Simulation summary

LiScNiPb (F-43m) | mBEEF | hole effective mass (harmonic mean over directions): 0.308 m_0
RbNaZnO2 (I4mm) | r²SCAN+D3(BJ) (remark: doubtful) | hole effective mass (harmonic mean over directions): 2.025 m_0
InSbS3 (Cmc2_1) | r²SCAN+D3(BJ)-ATM | hole effective mass (harmonic mean over directions): 0.570 m_0
KLiO (P4/nmm) | TPSS (remark: doubtful) | hole effective mass (harmonic mean over directions): 2.065 m_0
Si3GeSn2 (I-4m2) | TASK | hole effective mass (harmonic mean over directions): 0.132 m_0
MgHg2Te3 (Cmc2_1) | PBEsol | hole effective mass (harmonic mean over directions): 0.109 m_0 | Hill-averaged shear modulus GH: 12.46 GPa | VRH Young's modulus: 33.82 GPa | isotropic Poisson ratio (VRH): 0.357 | aggregate compressional wave velocity VP: 2.920 km s⁻¹
Sr3S2Se (P-3m1) | revTPSS | hole effective mass (harmonic mean over directions): 0.550 m_0
SrCaNCl (R-3m) | PBEsol (remark: doubtful) | hole effective mass (harmonic mean over directions): 2.370 m_0
ScYN2 (Pmm2) | r²SCAN | hole effective mass (harmonic mean over directions): 0.370 m_0
Ga3AlN2P2 (Cmm2) | MGGAC (remark: doubtful: the gap is so narrow that the bands may be inverted) | hole effective mass (harmonic mean over directions): 0.406 m_0
LiTlHfF6 (P312) | r²SCAN+rVV10 | hole effective mass (harmonic mean over directions): 1.428 m_0
Cd2Zn4S2TeSe3 (C2) | r²SCAN | hole effective mass (harmonic mean over directions): 0.300 m_0
KLi2P (R3m) | MVS (remark: doubtful) | hole effective mass (harmonic mean over directions): 0.624 m_0
Be2Cd2S3Te (R3m) | PBEsol | hole effective mass (harmonic mean over directions): 0.356 m_0 | Hill-averaged shear modulus GH: 24.88 GPa | VRH Young's modulus: 66.18 GPa | elastic stiffness constant C11: 95.20 GPa | elastic stiffness constant C12: 45.40 GPa
GaPOTeSe2 (P1) | TM | hole effective mass (harmonic mean over directions): 0.956 m_0
Sn6SiO8 (F-43m) | r²SCAN (remark: doubtful) | hole effective mass (harmonic mean over directions): 1.477 m_0
Cs2MgZnAg2Se4 (C222) | N12 | hole effective mass (harmonic mean over directions): 0.750 m_0 | Hill-averaged shear modulus GH: 8.20 GPa | VRH Young's modulus: 21.30 GPa | highest Γ-point phonon frequency of the simulation cell: 288.0 cm⁻¹ | E_mix (ref. CsMgAgSe2 and CsZnAgSe2, both Cmme): -0.670 meV per atom | isotropic Poisson ratio (VRH): 0.299
RbZnGaBr6 (P312) | vdW-DF3-opt2 (remark: doubtful) | hole effective mass (harmonic mean over directions): 1.360 m_0
SrHgF4 (P4/mmm) | r²SCAN (remark: doubtful) | hole effective mass (harmonic mean over directions): 2.276 m_0
Li2CdTiO4 (I-4) | r²SCAN+D3(BJ) | hole effective mass (harmonic mean over directions): 2.483 m_0 | highest Γ-point phonon frequency of the simulation cell: 735.0 cm⁻¹
AsAt3 (R-3) | r²SCAN+D3(BJ) | hole effective mass (harmonic mean over directions): 0.831 m_0
Ba2AsI (R3m) | PBEsol | hole effective mass (harmonic mean over directions): 1.570 m_0
MgHfIrTl (F-43m) | rSCAN | hole effective mass (harmonic mean over directions): 0.469 m_0
Na2LiInBrCl5 (P1) | TASK (remark: doubtful) | hole effective mass (harmonic mean over directions): 5.259 m_0